DFT results

At the r2SCAN+rVV10 level, Sc7As3Te6 [C2/m] shows a volume of 25.9 A^3/atom.

According to HSE06 hybrid DFT, double perovskite Sr2AlTaO6 [Fm-3m] has a calculated Eg^dir of 5.22 eV and a calculated band gap with SOC of 5.12 eV.

At the r2SCAN meta-GGA level, SrAg6Si2 [P4/mmm] shows a net spin moment of 0.00 μ_B/atom.

At the r2SCAN+U level, TlMnF4 [C2/c] (remark: without LO-TO splitting) shows a highest Γ-point phonon frequency of 589 cm-1.

At the PBE0 level, K2BeSnTe4 [I-42m] shows a volume of 32.7 A^3/atom.

At the r2SCAN meta-GGA level, ε-Cu15Si4 shows a formation energy of -0.08 eV atom⁻¹.

At the r2SCAN meta-GGA level, W3Al8 [C2/m] shows a formation energy of -0.20 eV atom⁻¹.

According to r2SCAN meta-GGA, Cu3Ga [Fm-3m] has a shear modulus of 34 GPa and an elastic modulus (E) of 94 GPa.

At the G₀W₀@r2SCAN, before the exciton level, Li2ZnSnS4 [Pc] shows a one-shot GW bandgap before subtracting the exciton binding energy of 3.97 eV.

According to r2SCAN+rVV10, Sb2OSeS [C2/m] has a bulk modulus of 30 GPa.

At the r2SCAN meta-GGA level, Ti3TlN [Cmcm] shows a volume of 15.2 A^3/atom.

At the r2SCAN meta-GGA level, Suzuki-type Na6MnCl8 shows a net spin moment of 0.00 μ_B/atom.